Calculated properties

the gas-phase reaction CH3CH2NH2 → C2H4 + NH3 was studied in ωB97M-V//PBE0-D3(BJ) (remark: this method missed its lab check on main-group barriers), where its enthalpy barrier at 298 K for one step equals 279.3 kJ/mol.
Within PBE0-D3(BJ)//ωB97X-D3(BJ), the gas-phase abstraction MoCp2Cl2 + CH3 → MoCp2Cl + CH3Cl (remark: the same calculation in ωB97M-V missed its lab check on activation energies) is found to have an enthalpic barrier at 298 K from infinitely separated reactants along the doublet reaction path of 30.1 kJ/mol.